When Al₆ScY₅ (Immm) is calculated with DFT (r2SCAN), the Y 4d electron count per atom (filled states) is 2.3, the Y 4d-band center vs. E_F (occupied states) is -2.17 eV, the Sc 3d electron count per atom (filled states) is 1.9, the Sc 3d-band center vs. E_F (occupied states) is -1.78 eV, the Al 3p electron count per atom (filled states) is 2.2 and the Al 3p-band center vs. E_F (occupied states) is -2.37 eV.
We ran DFT (r2SCAN) on SnZn₃Ag₄Sr₂ (P4̄m2) and found that its Ag 4d electron count per atom (filled states) is 9.9, its Ag 4d-band center vs. E_F (occupied states) is -5.16 eV, its Zn 3d electron count per atom (filled states) is 10, its Zn 3d-band center vs. E_F (occupied states) is -7.50 eV, its Sn 5s electron count per atom (filled states) is 1.7 and its Sn 5s-band center vs. E_F (occupied states) is -7.33 eV.